According to HSE06, Na$_{4}$Mg$_{5}$Se$_{5}$Cl$_{4}$ (#31) has a computed minimum direct band gap of 3.31 eV. According to HSE06, KHf$_{2}$N$_{3}$ (#139) has a computed minimum direct band gap of 2.54 eV and a ρ of 7.91 g/cc. According to HSE06, ScAl3(BO3)4 (R32) has a computed minimum direct band gap of 5.92 eV. In the lab, CuI (sphalerite, F-43m) shows a band gap of 2.95 eV (298 K, direct). At the HSE06 level, rhombohedral CuI (#166) shows a computed minimum direct band gap of 2.91 eV. According to HSE06, Cu$_{6}$W$_{5}$S$_{10}$I$_{6}$ (#1) has a computed minimum direct band gap of 1.80 eV. At the HSE06 level, La$_{2}$NI$_{2}$Br (#72) shows a computed minimum direct band gap of 3.66 eV. Experiment gives CaSc2O4 (Pnma) a density of 3.89 g/cm³. According to HSE06, CaSc$_{2}$O$_{4}$ (#227) has a computed minimum direct band gap of 5.81 eV and a ρ of 3.46 g/cc. According to HSE06, La$_{2}$SiCl$_{2}$ (#166) has a computed minimum direct band gap of 0.83 eV. At the r²SCAN+rVV10 level, Na$_{3}$PO$_{4}$ (#62) shows a computed minimum direct band gap of 4.45 eV. At the HSE06 level, KBrF$_{4}$ (#140) shows a computed minimum direct band gap of 5.31 eV and a ρ of 2.94 g/cc. According to r2SCAN, Na$_{7}$Sn$_{2}$I$_{11}$ (#12) has a computed minimum direct band gap of 1.92 eV. According to r²SCAN+rVV10, NaNbBr$_{3}$Cl$_{5}$ (#1) has a computed minimum direct band gap of 1.67 eV. According to r2SCAN, Ga$_{2}$SnS$_{5}$ (#44) has a computed minimum direct band gap of 1.74 eV. At the HSE06 level, LiSi(HF$_{2}$)F$_{4}$ (#15) shows a computed minimum direct band gap of 10.09 eV. At the HSE06 level, Ca(N$_{3}$)$_{2}$ (#12) shows a computed minimum direct band gap of 5.55 eV. According to HSE06, PbPdO$_{2}$ (#74) has a computed minimum direct band gap of 1.59 eV.